Calculated properties

1. Co₂FeSi(110) (Fm3̄m) on Fe₃Si(110) (Fm3̄m): r²SCAN+rVV10 work of separation 5.23 J/m2, shortest film–substrate distance 2.38 Å, contact potential difference V_CPD 0.12 eV